DFT results

When GeSi2 (No. 156) (uniaxial [0001] strain of -1.2%) is calculated with r2SCAN, the volume per atom is 20.7 A^3/atom.